First-principles data

When Ag on Ga's site in Ga7AlAs8 (F-43m) (an ordered alloy, on the 24g site with 4 As neighbours at a mean 2.46 Å) is calculated with HSE06, the distance from the Ag atom to its nearest neighbour, As (charge 0) is 2.51 Å and the displacement of the Ag atom from the lattice site (charge 0) is 0.02 Å.